Q: What does HSE06 give for the Zn₃CdSe₂Te₂(112̄0) surface (#160) (10.5-Å-thick slab)?
A: The valence band maximum below the vacuum level is 5.9 eV.

Q: What does LDA give for Si-site Ge (GeSi) in AlLa₂Si (#26) (1 of 8 replaced)?
A: The density of states within about 0.4 eV of the Fermi energy is 0.907 states/eV per atom.

Q: What does PET-OMAD-S (machine-learned potential) give for Pt-site Ti (TiPt) in Al₃Pt₂ (#164) (1 of 18 replaced)?
A: The substitutional energy is 3.6 eV.

Q: What does PBEsol give for Sn₇BeMn₄ (#71) (dopant pair: middle)?
A: The density of states within about 0.4 eV of the Fermi energy is 0.600 states/eV per atom, the spin polarization near the Fermi level is -24.09 %, the net spin magnetisation per cell is 16.37 μB, the largest local spin magnetic moment μ_spin is 2.224 μB and the pair binding energy (negative = bound) is -0.313 eV.

Q: What does AM05 give for Sc-site Zr (ZrSc) (site 1 of 2) in GaSc₃Y₂N₆ (#12) (8.33% Zr-doped)?
A: The computed largest gap near EF is 0.303 eV and the computed HOMO-LUMO energy gap ΔEHL is 0.000 eV.

As measured, undoped GaN (hexagonal, P63mc) has a band gap of 3.4 eV.
Q: What does HSE06 give for Re substituting for Ga in wurtzite GaN (P63mc) (6.25% Re)?
A: The computed largest gap near EF is 2.450 eV and the computed HOMO-LUMO energy gap ΔEHL is 0.716 eV.

Task: estimate the r2SCAN result for a neutral N self-interstitial (Nᵢ) in MoTaCN (#156) (32 atoms per supercell).
Answer: density of states within about 0.4 eV of the Fermi energy 0.301 states/eV per atom

Q: What does HSE12 give for a 2D sheet of SnTeS₄ (#12) (2 monolayers)?
A: The valence band maximum below the vacuum level is 6.3 eV.

Task: estimate the HSE06 result for the Pd₂Pt₃(1 1 0) surface (#139) (3.9-Å-thick slab).
Answer: density of states within about 0.2 eV of the Fermi energy 1.129 states/eV per atom

Task: estimate the PBEsol result for SnGe (F-43m).
Answer: density of states within about 0.4 eV of the Fermi energy 0.070 states/eV per atom

Task: estimate the r2SCAN+D3(BJ) result for Cd-site vanadium in Cd₂GeAs₄ (#62) (1 of 8 replaced).
Answer: net spin magnetisation per cell 3 μB and largest local spin magnetic moment μ_spin 2.440 μB

Task: estimate the r2SCAN result for a neutral N-on-C antisite (NC) in Al₄CN₂O (#121) (40 atoms per supercell).
Answer: average outward breathing displacement of the defect's nearest neighbours 0.002 Å and maximum change in position of a host atom 0.045 Å

Q: What does WC give for the IrScO₄(0 0 1) surface (#14) (3.5-Å-thick slab) (remark: doubtful: it includes the strain energy of another functional's geometry)?
A: The surface formation energy is 1.2 J m⁻².

Task: estimate the HSE06 result for ZnCd₃S₃Se (#38).
Answer: unit cell dimension a 4.116 Å, cell length b 8.260 Å and unit cell dimension c 11.69 Å

Q: What does AM05 give for Ag-site Zn (ZnAg) (next to 3 Ag, 12 Au and 1 Sr) in Ag₃Au₈Sr (#8) (1 of 9 replaced)?
A: The density of states within about 0.4 eV of the Fermi energy is 0.256 states/eV per atom.

As measured, VO2 (P21/c) has a work function of 4.81 eV.
Task: estimate the HSE06 result for the paramontroseite vanadium dioxide(1 0 0) surface (18.5-Å-thick slab).
Answer: WF 6.9 eV